r²SCAN run on Zr48CoSi15 (space group P1) (remark: the magnetic order is undecided) finished: net moment = 0.00 μB/atom